Simulation summary

## (110) NiLaCa2 surface in #99, 10.0 Å film
HSEsol results
mean density of states in a window of roughly ±0.2 eV centred on EF: 0.608 states/eV per atom

## AlCa2Si in #38
HSE06 results
mean density of states in a window of roughly ±0.2 eV centred on EF: 0.236 states/eV per atom
average band velocity magnitude at EF: 5.521 10⁵ m/s

## (11-20) Zr2S3 surface in #148, 9.2 Å film
LDA results
mean density of states in a window of roughly ±0.2 eV centred on EF: 0.459 states/eV per atom

## AlIn4Ti5 in #123
r²SCAN+rVV10 results
mean density of states in a window of roughly ±0.2 eV centred on EF: 0.741 states/eV per atom

## (110) InPdCa2 surface in #123, 5.0 Å film
HSE06 results
mean density of states in a window of roughly ±0.2 eV centred on EF: 0.374 states/eV per atom

## (101) Sc3Y4 surface in #139, 3.4 Å film
PBEsol results
mean density of states in a window of roughly ±0.2 eV centred on EF: 3.432 states/eV per atom

## SnCuAg in #216
optB86b-vdW results
mean density of states in a window of roughly ±0.2 eV centred on EF: 0.359 states/eV per atom
average band velocity magnitude at EF: 11.53 10⁵ m/s

## (11-20) ZnBaSi surface in #194, 6.4 Å film
r²SCAN results
mean density of states in a window of roughly ±0.2 eV centred on EF: 0.455 states/eV per atom

## CoSeS in #156, two-dimensional crystal, 3 layers
TM results
mean density of states in a window of roughly ±0.2 eV centred on EF: 0.619 states/eV per atom

## (001) Ni3Ge4 surface in #12, 14.0 Å film
HISS results
mean density of states in a window of roughly ±0.2 eV centred on EF: 0.362 states/eV per atom

## PdCu3, (100) film, about 7 Å thick, with Li for the outermost Cu
PBEsol results
mean density of states in a window of roughly ±0.2 eV centred on EF: 0.400 states/eV per atom

## YPd2Ga, (100) film, about 7 Å thick, with Al for the outermost Ga
PBEsol results
mean density of states in a window of roughly ±0.2 eV centred on EF: 0.649 states/eV per atom

## Ti3Ge2 in #127
WC results
mean density of states in a window of roughly ±0.2 eV centred on EF: 0.884 states/eV per atom

## Zr2Nb2C3 in C2/m, (001) surface, 16.0 Å film
r²SCAN results
mean density of states in a window of roughly ±0.2 eV centred on EF: 0.486 states/eV per atom

## AlZn2Ba in #160
r²SCAN results
mean density of states in a window of roughly ±0.2 eV centred on EF: 0.698 states/eV per atom
average band velocity magnitude at EF: 4.007 10⁵ m/s

## (10-10) GaNiPtSc surface in #186, 7.2 Å film
PBEsol results
mean density of states in a window of roughly ±0.2 eV centred on EF: 0.564 states/eV per atom

## Sc2Ir6B in Fm-3m, (111) surface, 18.4 Å film
HSE06 results
mean density of states in a window of roughly ±0.2 eV centred on EF: 0.494 states/eV per atom

## AlY in #221
r²SCAN results
mean density of states in a window of roughly ±0.2 eV centred on EF: 0.329 states/eV per atom
average band velocity magnitude at EF: 6.075 10⁵ m/s

## Hf2PSe2 in #166, two-dimensional crystal, 1 layer
LDA results
mean density of states in a window of roughly ±0.2 eV centred on EF: 0.303 states/eV per atom

## (110) InNb5 surface in #123, 4.8 Å film
PBEsol results
mean density of states in a window of roughly ±0.2 eV centred on EF: 1.405 states/eV per atom

## (110) AuCa2Sr surface in #99, 10.6 Å film
r²SCAN+SOC results
mean density of states in a window of roughly ±0.2 eV centred on EF: 0.849 states/eV per atom

## AsP in C2/m
vdW-DF results
mean density of states in a window of roughly ±0.2 eV centred on EF: 0.155 states/eV per atom
average band velocity magnitude at EF: 5.956 10⁵ m/s

## Pd4La2P3 in #119
HSE06 results
mean density of states in a window of roughly ±0.2 eV centred on EF: 0.179 states/eV per atom

## AgSnBi in R-3m, (11-20) surface, 4.5 Å film
PBEsol results
mean density of states in a window of roughly ±0.2 eV centred on EF: 0.573 states/eV per atom

## SrPd2InSi in P4/nmm, (100) surface, 8.7 Å film
OFR2 results
mean density of states in a window of roughly ±0.2 eV centred on EF: 0.672 states/eV per atom

## Ni2PTe2 in #194, two-dimensional crystal, 1 layer
rVV10 results
mean density of states in a window of roughly ±0.2 eV centred on EF: 0.604 states/eV per atom

## (10-10) Ir3HfCa2 surface in #194, 9.8 Å film
r²SCAN results
remark: doubtful
mean density of states in a window of roughly ±0.2 eV centred on EF: 0.633 states/eV per atom

## (100) Mo4WTa surface in #65, 8.9 Å film
MS-PBEl results
mean density of states in a window of roughly ±0.2 eV centred on EF: 0.731 states/eV per atom

## LaCuGa3 in I4mm
BLYP results
mean density of states in a window of roughly ±0.2 eV centred on EF: 0.353 states/eV per atom

## (10-10) In3AgAu2Ca3 surface in #189, 13.7 Å film
r²SCAN results
remark: doubtful
mean density of states in a window of roughly ±0.2 eV centred on EF: 0.449 states/eV per atom

## AlGa2MgCa, film, in (100) orientation,, about 11 Å thick
LDA results
mean density of states in a window of roughly ±0.2 eV centred on EF: 0.416 states/eV per atom

## (100) ZnAuNi2 surface in #119, 5.6 Å film
r²SCAN results
mean density of states in a window of roughly ±0.2 eV centred on EF: 1.218 states/eV per atom